DFT results

ZnInGaO4 [R3m], N on O's site, ordered model, (3 Ga + 1 Zn)-coordinated O site, charge -1, no free-carrier scattering, averaged over directions / PBEsol (partly with r2SCAN force constants) + T-matrix and Boltzmann transport (remark: the same calculation in r2SCAN missed its lab check on dopants that give free carriers; the defect's scattering is probably a little low; the real, disordered material conducts heat much less well) / κ_ph (T = 300 K, n_def = 1 × 10¹⁷ cm⁻³) 23.2 W/(m·K) / 300 K lattice thermal conductivity at a defect density of 1E18 cm-3 23.2 W/(m·K) / κ_ph (T = 300 K, n_def = 1 × 10¹⁹ cm⁻³) 23.1 W/(m·K) / lattice heat conductivity for 1 × 10²⁰ defects per cubic centimetre at 300 K 22.4 W/(m·K) / lattice thermal conductivity κ_L (300 K, 1e21 defects/cm³) 18.4 W/(m·K)